Simulation summary

With MACE-MPA-0 (machine-learned potential), we obtain for tetragonal Hg$_{2}$Cd$_{2}$MgSe$_{5}$ (I-4m2) (-3.6% uniaxial strain parallel to [110]) an energy relative to the unstrained cell of 2.393 meV/atom and a uniaxial stress, positive in tension of -0.666 GPa.
With r2SCAN+D3(BJ), we obtain for monoclinic P$_{2}$Se (P2$_{1}$/m) (+1.5% biaxial strain parallel to (001), zero out-of-plane strain) an energy relative to the unstrained cell of 4.031 meV/atom and a mean in-plane stress, positive in tension of 1.957 GPa.
Calculations on tetragonal NbAs (I4$_{1}$md) (biaxially strained by -2.4% in the (100) plane) with DFT-HSE06 yield an energy relative to the unstrained cell of 18.39 meV/atom and a mean in-plane stress, positive in tension of -6.825 GPa.
Calculations on cubic GaAgFr$_{2}$F$_{6}$ (Fm-3m) (biaxially strained by +1.5% in the (111) plane) with DFT-PBEsol yield an energy relative to the unstrained cell of 1.658 meV/atom and a mean in-plane stress, positive in tension of 1.001 GPa.
Calculations on trigonal Zn$_{2}$CaP$_{2}$ (P-3m1) (+4.5% uniaxial strain parallel to [11-20]) with PET-MAD-S 1.6 (machine-learned potential) yield an energy relative to the unstrained cell of 14.33 meV/atom and a uniaxial stress, positive in tension of 5.241 GPa.
With PET-OMAD-S (machine-learned potential), we obtain for NaAg3ZrSe4 (P-43m) (-2% biaxial strain in the (111) plane) an energy relative to the unstrained cell of 1.699 meV/atom and a mean in-plane stress, positive in tension of -0.519 GPa.
With DFT-r2SCAN, we obtain for SrCu2O2 (I41/amd) (+1.6% uniaxial strain along [110], other dimensions held) an energy relative to the unstrained cell of 1.108 meV/atom and a uniaxial stress, positive in tension of 1.495 GPa.
Calculations on weberite-type La3TaO7 (Cmcm) (-1% uniaxial strain along [100]) with r2SCAN+D3(BJ)+SOC yield an energy relative to the unstrained cell of 0.834 meV/atom and a uniaxial stress, positive in tension of -1.779 GPa.
With r2SCAN+SOC, we obtain for 9R-BaRuO3 (R-3m) (-3.6% uniaxial strain along [11-20]) an energy relative to the unstrained cell of 8.965 meV/atom and a uniaxial stress, positive in tension of -5.814 GPa.
Calculations on cubic Cu$_{3}$N (uniaxial strain ∥ [111]: +3%, transverse dimensions constant) with r2SCAN+rVV10 yield an energy relative to the unstrained cell of 5.790 meV/atom and a uniaxial stress, positive in tension of 4.500 GPa.
With r2SCAN+D4, we obtain for Ga2SiS (I-42d) (+2% uniaxial strain along [100]) an energy relative to the unstrained cell of 1.899 meV/atom and a uniaxial stress, positive in tension of 1.461 GPa.
With PBEsol+U, we obtain for wakefieldite (VYO$_{4}$) (-4.5% biaxial strain parallel to (001), zero out-of-plane strain) an energy relative to the unstrained cell of 59.19 meV/atom and a mean in-plane stress, positive in tension of -18.10 GPa.
Calculations on B20 RuSi (+1% uniaxial strain parallel to [110]) with PET-MAD-S 1.6 (machine-learned potential) yield an energy relative to the unstrained cell of 0.635 meV/atom and a uniaxial stress, positive in tension of 1.758 GPa.
Calculations on orthorhombic Cd$_{3}$STe$_{2}$ (Imm2) (-3% biaxial strain parallel to (001), zero out-of-plane strain) with AM05 yield an energy relative to the unstrained cell of 18.91 meV/atom and a mean in-plane stress, positive in tension of -3.517 GPa.
With DFT-PBEsol, we obtain for monoclinic PbTl$_{2}$HgCl$_{4}$ (C2/m) (biaxially strained by -3% in the (100) plane) an energy relative to the unstrained cell of 4.486 meV/atom and a mean in-plane stress, positive in tension of -0.817 GPa.
Calculations on tetragonal InCuSr$_{2}$O$_{3}$S (P4/nmm) (biaxially strained by +1.6% in the (001) plane) with DFT-PBEsol yield an energy relative to the unstrained cell of 4.389 meV/atom and a mean in-plane stress, positive in tension of 2.709 GPa.
With r2SCAN+D3(BJ), we obtain for monoclinic Ag$_{2}$KCsO$_{4}$ (C2) (biaxially strained by -3% in the (001) plane) an energy relative to the unstrained cell of 6.655 meV/atom and a mean in-plane stress, positive in tension of -1.743 GPa.
With PET-OMat-S (machine-learned potential), we obtain for TaCo2Ga (Fm-3m) (-1.2% biaxial strain in the (001) plane) an energy relative to the unstrained cell of 2.459 meV/atom and a mean in-plane stress, positive in tension of -2.059 GPa.
With DFT-r2SCAN, we obtain for trigonal Al$_{2}$B$_{2}$P$_{3}$As (P3m1) (+3% shear deformation between [0001] and [11-20]) an energy relative to the unstrained cell of 2.307 meV/atom and a shear stress of 1.499 GPa.
With DFT-r2SCAN, we obtain for Th3P4-type Hf$_{3}$N$_{4}$ (+1.5% uniaxial strain parallel to [110]) an energy relative to the unstrained cell of 1.867 meV/atom and a uniaxial stress, positive in tension of 3.501 GPa.
Calculations on tetragonal AgCu$_{3}$Cl$_{4}$ (I-42m) (biaxially strained by +1.6% in the (001) plane) with DFT-PBEsol yield an energy relative to the unstrained cell of 0.792 meV/atom and a mean in-plane stress, positive in tension of 0.399 GPa.
With DFT-r2SCAN, we obtain for stannite SnHgCu$_{2}$S$_{4}$ (+2% uniaxial strain parallel to [110]) an energy relative to the unstrained cell of 1.935 meV/atom and a uniaxial stress, positive in tension of 1.466 GPa.
With Stillinger-Weber (force field), we obtain for hexagonal ZnS (P6$_{3}$mc) (biaxially strained by +3% in the (0001) plane) an energy relative to the unstrained cell of 10.61 meV/atom and a mean in-plane stress, positive in tension of 3.071 GPa.
Calculations on monoclinic Sn$_{2}$BaTl$_{2}$Te$_{4}$ (C2/m) (-3% uniaxial strain parallel to [010]) with MACE-MPA-0 (machine-learned potential) yield an energy relative to the unstrained cell of 3.100 meV/atom and a uniaxial stress, positive in tension of -0.891 GPa.
With TPSS, we obtain for cubic perovskite BaMoO3 (Pm-3m) (+2.4% biaxial strain in the (001) plane) (remark: doubtful) an energy relative to the unstrained cell of 14.69 meV/atom.
With SevenNet-0 (machine-learned potential), we obtain for PbCdSnS3 (P3m1) (-1.5% biaxial strain in the (0001) plane) an energy relative to the unstrained cell of 2.539 meV/atom and a mean in-plane stress, positive in tension of -1.109 GPa.
With optPBE-vdW, we obtain for InGa3P3Sb (P3m1) (-1.6% biaxial strain in the (11-20) plane) an energy relative to the unstrained cell of 5.060 meV/atom and a mean in-plane stress, positive in tension of -2.043 GPa.
Calculations on tetragonal Fr$_{2}$AsOCl$_{4}$F (I4mm) (uniaxial strain ∥ [001]: -2.4%, transverse dimensions constant) with DFT-PBEsol yield an energy relative to the unstrained cell of 1.409 meV/atom and a uniaxial stress, positive in tension of -0.679 GPa.
Calculations on tetragonal Al$_{5}$P$_{2}$As$_{3}$ (I-4m2) (+2% biaxial strain parallel to (110), zero out-of-plane strain) with DFT-PBEsol yield an energy relative to the unstrained cell of 9.123 meV/atom and a mean in-plane stress, positive in tension of 3.210 GPa.
Calculations on hexagonal CaS (P6$_{3}$/mmc) (-1% uniaxial strain parallel to [11-20]) with DFT-r2SCAN yield an energy relative to the unstrained cell of 0.758 meV/atom and a uniaxial stress, positive in tension of -0.958 GPa.
With PET-OMat-S+D3(BJ) (machine-learned potential), we obtain for rhombohedral KN$_{3}$ (R-3m) (+2.25% shear deformation between [1-100] and [11-20]) an energy relative to the unstrained cell of 0.195 meV/atom and a shear stress of 0.141 GPa.
With DFT-r2SCAN, we obtain for monoclinic Mg$_{3}$RbKGeP$_{4}$ (P2) (+2.4% uniaxial strain parallel to [001]) an energy relative to the unstrained cell of 1.179 meV/atom and a uniaxial stress, positive in tension of 0.597 GPa.